Simulation summary

SiGe (F-43m) with a substitutional beryllium concentration of 1.5×10²¹ cm⁻³ (6.25% of the silicon sublattice), atomically ordered alloy, neutral dopants on a regular lattice, r2SCAN cell of the dopant-free crystal, SOC off by HSE06 on r²SCAN geometries (remark: not checked against measurements) → VBM shift upon doping, with host-core alignment 0.320 eV, remaining spectral weight at the top of the valence band 94 %, Be-projected weight of the valence-band edge 4.5 %, change in CBM energy due to doping, with the host atom cores as reference 0.147 eV, unfolded weight at the conduction band edge Ec 99 %, percentage contribution of beryllium to the conduction band minimum (CBM) 1.1 %
w-aluminum nitride, Sb substituting for N, charge +1, spin 1/2, about C3v symmetry, nucleus: Al with 4 N at 1.85 to 1.95 Å and 1 Al at 2.61 Å, 4.73 Å from the atom with the most spin, mean of 3 alike by DD-PBE0 on HSE06 geometries (remark: the isotropic part lacks core polarization) → isotropic component of the aluminum-27 hyperfine interaction 8.15 MHz, ²⁷Al dipolar hyperfine coupling b (A∥ = a_iso + 2b) 1.59 MHz
outward diffusion of H at the stepped Rh(211) surface, the most weakly bound atom of an adsorbed layer of 15.5 H atoms/nm² (11 per cell), with the others left on the surface, from its most stable site 2.15 to 4.3 Å deep to that up to 2.15 Å deep by r²SCAN+rVV10 on rescaled rev-vdW-DF2 geometries (remark: not checked against measurements; the slab may have a lower magnetic state) → overall electronic energy barrier (w/o ZPVE) 0.37 eV
protonolysis channel of the gas-phase ZrCl4 + CH3CH(CH3)OH reaction leading to Zr(CH3CH(CH3)O)Cl3 + HCl by ωB97X-D3(BJ) → S(TS) − S(separated reactants) at 298 K and 1 bar on the singlet spin surface -163.4 J/(mol K), ZPE contribution to ΔH‡ relative to the separated reactants on the singlet surface -10.1 kJ mol⁻¹
bare θ-TaN(0001), ending in Ta, surface Ta atom (bonded to H and 3 N; level with the adsorbate-free surface's top heavy atom) beside reacted EtOH (split into C2H5O (on Ta) and H (on Ta)), θ = 1.12 nm⁻² by RPBE ΔSCF on r²SCAN+rVV10 geometries (remark: its lab check passed, but had no case like this; the surface is metastable, as it has a lower form; other products may be lower) → ΔBE(Ta 4f7/2) vs. the substrate peak -0.81 eV
H-covered 4H-SiC(11-20), reaction Cl(g) + H* → HCl(g) (abstraction by a radical) at a surface Si atom, 1.07 nm² cell by HSE06-D3(BJ)//r²SCAN+rVV10 with a ωB97M-V cluster correction (remark: not checked against measurements; other bonds change too) → reaction energy after desorption of the gaseous product, relative to the separated reactants -0.45 eV, reaction energy to the adsorbed product state, referenced to the separated reactants, before desorption -0.75 eV, energy needed to release the adsorbed product into the gas phase 0.30 eV
MoI4 + N2H4 → Mo(NH2NH)I3 + HI (gas-phase protonolysis) by PBE0-D3(BJ)//ωB97X-D3(BJ) (remark: the same calculation in ωB97M-V missed its lab check on transition metals' reaction enthalpies) → reaction enthalpy ΔHr (298 K) 3.9 kJ mol⁻¹
beta-gallium(III) oxide (C2/m), complex of Si substituting for Ga and Ti substituting for Ga, charge +1, spin 1/2, on the Ga site with 4 O at a mean 1.84 Å and the Ga site with 6 O at a mean 2.00 Å, about Cs symmetry, nucleus: Ti with 6 O at 1.96 to 2.14 Å, part of the defect and with the most spin by DD-PBE0 on HSE06 geometries → site spin magnetisation (Voronoi-cell integration) 0.901 electrons
InGaZnO4 (amorphous, low density, 5.53 g/cm³), O atom (bonded to 1 In and 3 Zn; 3.54 Å from the defect) at interstitial H (charge +1; as a hydroxyl; nearest metals Ga at 2.3 Å, Zn at 2.3 Å, Zn at 2.7 Å, Ga at 2.8 Å and In at 3.0 Å) by LAK on r²SCAN geometries (remark: such values missed their lab check; a learned potential made the glass) → ¹⁷O quadrupole coupling C_Q (eQV_zz/h) -1.45 MHz
HfZrO4 (HZO) (Pc), complex of C substituting for O and Sr substituting for Hf, polar orthorhombic phase, Hf and Zr in alternate (001) planes, charge -1, spin 1/2, on the O site with 2 Hf and 1 Zr at a mean 2.11 Å, about C1 symmetry, nucleus: Sr with 7 O at 2.36 to 3.06 Å and 1 C at 2.61 Å, part of the defect, 2.61 Å from the atom with the most spin by DD-PBE0 on HSE06 geometries → electric quadrupole coupling constant of strontium-87 -61.7 MHz, site spin magnetisation (Voronoi-cell integration) 0.009 electrons
reaction CH3CH(CH3)OH* → CH3C(CH3)OH* + H* on Ru(0001) precovered with 0.6 p-cymene per nm², 1.59 nm² cell, cymene: p-cymene by harmonic transition-state theory on RPBE//rev-vdW-DF2 (remark: any barrier to entering the layer is left out; may be too fast, as any rise to the separated fragments isn't counted) → log10(reaction probability per collision from the gas) at 300 °C, site blocking by the layer ignored -14.8
Nb(110) (clean surface), ordered monolayer of the amine C8H19N (R-NH2 → RNH2*, R = octyl), coverage 5.21 molecules nm⁻², 2 per surface cell by rev-vdW-DF2 (remark: this kind of calculation missed its lab check; such tilts were far too large) → average angle between the molecular tails and the surface normal 24.5 °
amorphous In-Ga oxide (In:Ga = 1:1), Ga atom (bonded to 5 O at 1.87 to 2.01 Å), defect-free, quenched sample 5 by DFT (r2SCAN) (remark: such values missed their lab check; a learned potential made the glass) → ⁷¹Ga quadrupolar coupling constant C_Q -11.4 MHz, asymmetry parameter η of the electric field gradient tensor 0.61
reaction Si2H6* + Cl* → SiH3SiH2* + HCl* on Si-terminated MnP-type RhSi(011) (axes b < a < c) precovered with 8.8 Cl per nm², lateral cell area: 1.58 nm² by r²SCAN+rVV10//rev-vdW-DF2 (remark: the same calculation in rev-vdW-DF2 missed its lab check on clean surfaces' barriers; an adsorbed state may be short-lived; a lower minimum lies just before the saddle; DFT didn't follow the whole path) → reaction barrier referenced to the separately adsorbed reactants 0.66 eV
orthorhombic Pbca (antipolar) HfO2 doped with Sr at a 3.12% cation-site fraction and O-deficient through 1.56% compensating and 3.12% uncompensated O-site vacancies, cell and ions relaxed to zero stress, single Hf31SrO61 SQS cell by HSE06 on r²SCAN+rVV10 geometries (remark: not checked against measurements) → relative energy (polar Pca2_1 phase = 0) -11.9 meV per formula unit
SiH2Cl2/C54-TiSi2(111) (Si termination, F precoverage 15.4 nm⁻²), lateral cell area: 1.36 nm² by r²SCAN+rVV10//rev-vdW-DF2 (remark: the same calculation in rev-vdW-DF2 missed its lab check on clean surfaces; the surface itself rearranges; the layer rearranges into a lower form than its reference; an adsorbed state may be short-lived; may include a further rebuilding of the surface; it binds differently on the clean surface) → ΔΔE_ads vs. clean surface (positive = weaker binding) 0.08 eV